We ran ωB97M-V//PBE0-D3(BJ) on the gas-phase reaction Fe(chd)(CO)3 → Fe(CO)3 + chd (chd: 1,3-cyclohexadiene) (remark: not checked against measurements; unsure, as CCSD(T) disagrees) and found that its bond strength as the dissociation enthalpy at T = 298 K is 229.3 kJ mol⁻¹, its Gibbs free energy of reaction at 298 K and 1 bar is 162 kJ mol⁻¹, its Gibbs free energy of reaction at 500 K and 1 bar is 115 kJ mol⁻¹ and its Gibbs free energy of reaction at 700 K and 1 bar is 69 kJ mol⁻¹.

We ran scalar-relativistic r2SCAN on an isolated neutral Ne–Au atom pair (lowest potential curve found, separated-atom asymptote set to zero) (remark: not checked against measurements) and found that its interaction energy at a separation of 1.2 Å is 37.56 eV, its interaction energy at a separation of 1.3 Å is 23.67 eV, its interaction energy at a separation of 1.4 Å is 14.95 eV, its interaction energy at a separation of 1.5 Å is 9.493 eV, its interaction energy at a separation of 1.6 Å is 6.088 eV and its interaction energy at a separation of 1.8 Å is 2.603 eV.

We ran r²SCAN on polar orthorhombic ZrO$_{2}$ (space group 29) with cation-site Ba at 3.12% and compensating O vacancies on 1.56% of the O sublattice (Zr$_{31}$BaO$_{63}$ SQS (one configuration), (111) film strained biaxially by +3%, collective polarization reversal with role reversal of polar and spacer layers) (remark: not checked against measurements) and found that its polarization reversal barrier is 21.0 meV per formula unit, its energy of the polarization-reversed state with respect to the starting state, for a fixed dopant arrangement is 12.1 meV per formula unit and its ½ΔP on switching, c-axis component is 35.9 μC/cm2.

We ran r2SCAN+rVV10 on wurtzite AlN with Sc on 25% of the cation sites ((0001) film at +2% biaxial strain, one quasi-random Al36Sc12N48 cell, single domain) (remark: not checked against measurements) and found that its piezoelectric stress constant e33 is 2.88 C/m2, its piezoelectric stress constant e31 is -0.66 C/m2, its piezoelectric stress constant e15 is -0.14 C/m2 and its e31,f is -2.48 C/m2.

When a vacuum-separated ZrO$_{2}$ (001) slab containing 12 cation planes and constructed from the non-centrosymmetric orthorhombic structure (space group Pca2_1) (polar axis [001], coverage of 2 H$_{2}$O per 27 Å² on each face, with 1 H⁺ per 27 Å² shifted from the positive face to the negative face) is calculated with r2SCAN+rVV10 (remark: not checked against measurements), the mean bond length in cation plane 1 from the P+ surface is 2.147 Å, the mean bond length in cation plane 2 from the P+ surface is 2.150 Å, the mean bond length in cation plane 3 from the P+ surface is 2.149 Å, the mean bond length in cation plane 4 from the P+ surface is 2.149 Å, the mean bond length in cation plane 5 from the P+ surface is 2.149 Å and the mean bond length in cation plane 6 from the P+ surface is 2.149 Å.

We ran r2SCAN ΔSCF on r2SCAN+rVV10 geometries on an As atom (bonded to 3 H, and to Hf of the surface) of intact adsorbed AsH3 on hydroxylated ($\bar{1}$11) surface of monoclinic HfO$_{2}$ with 2.3 terminal and 2.3 bridging OH groups per nm² (0.76 nm⁻² coverage) (remark: its lab check passed, but had no case like this; its calibration, in a metal, may not carry over) and found that its As 3d5/2 core ionization energy (relative to the vacuum level of the surface with no adsorbate, calibrated using one experimental peak) is 48.15 eV.

When the band of the N-H stretch of weakly hydrogen-bonded NH bonded to two Si (9 modes per cell) on β-Si3N4(0001) with 6.0 NH2 and 6.0 NH per nm² (1.5 nm² cell) is calculated with PBEsol (remark: such values missed their lab check in r2SCAN+rVV10), the intensity-weighted harmonic frequency ΣI_iω_i/ΣI_i is 3162 cm^-1.

When Br/Si(100), coverage 13.5 Br nm⁻², adsorbed on the clean p(2×2) buckled-dimer reconstruction (1.18 nm² slab cell) is calculated with r2SCAN+rVV10 (remark: a rebuilt layer, which a real surface needn't reach; this method missed its lab check on level shifts), the highest occupied energy level of the slab with respect to vacuum is -6.15 eV and the lowest unoccupied state of the slab, referenced to the vacuum level is -4.62 eV.

When MoO2Cl2 adsorbed on a full inhibitor layer of acetylacetone (enol) (bound by Hacac → C5H7O2* + ½ H2; 2.5 per nm²) on clean Ru(0001) surface (in-plane cell area 1.57 nm²) is calculated with transition-state theory on optB88-vdW//r2SCAN+rVV10 (remark: not checked against measurements; with estimated vibrations), the Arrhenius E$_{a}$ for molecular desorption at 400 °C is 0.87 eV, the log10(k$_{des}$/s⁻¹) for molecular desorption at 250 °C is 9.0, the log10(k$_{des}$/s⁻¹) for molecular desorption at 400 °C is 10.9 and the log10(k$_{des}$/s⁻¹) for molecular desorption at 550 °C is 12.1.

We ran r2SCAN ΔSCF on the O-As pair (O$_\text{C}$–As$_\text{Si}$) in 4H-SiC (4H polytype, charge +1, on the C site with 4 Si at 1.88 to 1.90 Å and the Si site with 4 C at 1.88 to 1.89 Å, atom: As with 3 C at 1.95 to 1.97 Å, part of the defect) (remark: such values missed their lab check) and found that its As 3d XPS chemical shift vs. As on the Si site (q = +1) is -1.65 eV, its initial-state contribution to the As 3d core-level shift relative to substitutional As on the Si site in charge state +1 is -1.71 eV and its As 3d XPS shift due to final-state effects (referenced to arsenic substituting for silicon in the +1 charge state) is 0.06 eV.

When a 4-layer stack of H-MoTe2 in AbA BcB CaC AbA stacking (stacking written from the bottom layer up, anion sites capitalized, field D/ε0 applied normal to the layers, positive toward the top, no relaxation in the field) is calculated with r2SCAN+rVV10 (remark: not checked against measurements), the area-normalized OOP electronic polarizability over ε_0 (slope of the potential step ΔV vs. applied field) is 25.20 Å.

We ran rev-vdW-DF2 with HSE06 band edges on N substituting for O in wurtzite BeO (P6$_{3}$mc) (each chemical potential set to the energy per atom of the pure element) (remark: not checked against measurements) and found that its ΔH$_{f}$ (E$_{F}$ = E$_{VBM}$ + E$_{g}$/2) is 4.33 eV and its equilibrium charge state for a mid-gap Fermi level is -1 e.

We ran r2SCAN+rVV10 on single vanadium adatom on a suspended hexagonal SiO$_{2}$ bilayer without defects (at the first-order saddle point of the penetration path) and found that its perpendicular distance from the mid-plane of the sheet is 1.17 Å, its Bader charge of V is 0.35 e, its site-projected moment of V (Hirshfeld scheme) is 4.03 μ_B, its N↑ − N↓ is 5 μ_B, its minimum V–O separation is 2.34 Å and its minimum V–Si separation is 2.93 Å.

We ran harmonic transition-state theory on r2SCAN+rVV10//rev-vdW-DF2 on Cu(111): AlH$_{3}$(N(CH$_{3}$)$_{3}$)* -> AlH$_{2}$(N(CH$_{3}$)$_{3}$)* + H* (remark: the same calculation in rev-vdW-DF2 missed its lab check on barriers; it probably has a faster way to split) and found that its decadic logarithm of the forward rate coefficient in s⁻¹ at 200 °C is 12.9, its decadic logarithm of the forward rate coefficient in s⁻¹ at 300 °C is 12.9, its decadic logarithm of the forward rate coefficient in s⁻¹ at 400 °C is 12.9, its log10 k$_{b}$ (s⁻¹ per site, unit coverages) at 300 °C is 11.5 and its reactive sticking coefficient at 300 °C (log10) is 0.0.

When the gas-phase dissociative electron attachment e⁻ + CrOBr3 → CrBr3 + O⁻ is calculated with PBE0-D3(BJ)//ωB97X-D3(BJ) (remark: not checked against measurements), the 0 K thermochemical threshold energy is 2.37 eV.

When Ru(EtCp)2 adsorbed on bare InP(110) (0.68 intact molecules per nm²) is calculated with r2SCAN+rVV10, the sum of the net atomic Bader charges over the adsorbate is 0.01 e and the adsorbate-induced shift of the vacuum level is -0.73 eV.

When hexagonal zinc oxide ZnO (P6$_{3}$mc) (wurtzite phase, under pure shear stress on the (10$\bar{1}$0) plane in the [$\bar{1}$2$\bar{1}$0] direction) is calculated with r²SCAN, the minimum Zn–O distance at maximum stress among atoms that are neighbors in the unstrained crystal is 1.98 Å and the maximum Zn–O bond length at peak stress (bonds as defined in the unstrained crystal) is 1.99 Å.

We ran a collision-limit estimate on ωB97M(2)//PBE0-D3(BJ) on the gas-phase reaction Mo(CO)5(NMe3) → Mo(CO)5 + NMe3 (remark: not checked against measurements) and found that its log10 of an upper bound on the high-pressure rate constant in s⁻¹ at 200 °C is 2.6, its log10 of an upper bound on the high-pressure rate constant in s⁻¹ at 300 °C is 5.3 and its log10 of an upper bound on the high-pressure rate constant in s⁻¹ at 400 °C is 7.2.

We ran optB88-vdW//r2SCAN+rVV10 on the reaction O-H* + TiCl4 → O-TiCl3* + HCl on TiN(111), with a full layer of O in the places of the next N, and H on one O in three (0.93 nm² cell) (remark: not checked against measurements; a structure isn't fully relaxed) and found that its ΔE$_{rxn}$ (separated reactants → adsorbed products) is -0.62 eV, its E(separated products) − E(separated reactants) is -0.35 eV and its reaction energy for desorption of the gaseous product is 0.27 eV.

When the vapor-phase elimination of atomic O from AsOCl$_{2}$ to give AsCl$_{2}$ is calculated with B2GP-PLYP-D3(BJ)//ωB97X-D3(BJ) (remark: not checked against measurements), the bond cleavage energy at 0 K is 3.13 eV.

We ran rev-vdW-DF2 on detachment of CH$_{2}$CHCH$_{2}$ from surface-bound Al(CH$_{2}$CHCH$_{2}$), with both CH$_{2}$CHCH$_{2}$ and Al staying adsorbed, on Al/Ni-terminated NiAl(110) (remark: this method missed its lab check; the saddle has no imaginary mode on a rigid slab) and found that its E$_{a}$ from the adsorbed reactant is 1.14 eV.

We ran rev-vdW-DF2 on r2SCAN+rVV10 geometries on the reaction Si-O + H2O → Si-OH + H-O of one molecule with one Si-O bond in BPSG dielectric containing three boron and two phosphorus atoms per 14 silicon atoms (represented by Si$_{28}$B$_{6}$P$_{4}$O$_{75}$) (at one Si–O–P site with a 137° angle, chosen for a low-energy product, scissile bond 1.65 Å, 4 O on the attacked Si, 1 P and 1 Si on the leaving O) (remark: not checked against measurements; the glass is a bond-switching model) and found that its reactant complex energy with respect to the isolated molecule and the empty glass is 0.12 eV.

When SiHBr$_{3}$(a) → SiBr$_{3}$(a) + H(a) on the Si-terminated (10$\bar{1}$2) face of NbSi$_{2}$ is calculated with r2SCAN+rVV10//rev-vdW-DF2 (remark: not checked against measurements), the reaction energy relative to isolated adsorbed species, without coadsorbate interactions is -1.13 eV.

When interstitial O in amorphous In-Ga-Zn oxide (In:Ga:Zn = 3:2:1) (at a site where it rests at charge 0 as a peroxide ion, with O bonded to In at 2.10 Å, In at 2.12 Å, and O bonded to Zn at 2.18 Å, In at 2.21 Å) is calculated with HSE06 (relaxed in HSE06) (remark: a learned potential made the glass; not checked against measurements, and a related check on crystals missed; one site in one model), the E(0/-2) - E$_{VBM}$ is 1.43 eV.